Simulation summary

When HCl on Si-terminated NiSi2(111) with 5.2 Cl atoms per nm² preadsorbed (1.15 nm² cell) is calculated with rev-vdW-DF2, the Cl–H bond length in the adsorbate is 1.31 angstrom. We ran rev-vdW-DF2 on HCl on Al-terminated Al3Ti(110) with 11.4 Cl atoms per nm² preadsorbed (1.4 nm² cell) (remark: the surface itself rearranges; the layer rearranges into a lower form than its reference; an adsorbed state may be short-lived; the layer has a lower arrangement that the search missed; may include a further rebuilding of the surface) and found that its Cl–H bond length in the adsorbate is 1.30 angstrom. When HCl on Si-terminated NbSi2(10-12) with 13.7 F atoms per nm² preadsorbed (1.53 nm² cell) is calculated with rev-vdW-DF2 (remark: the surface itself rearranges; may include a further rebuilding of the surface), the Cl–H bond length in the adsorbate is 1.30 angstrom.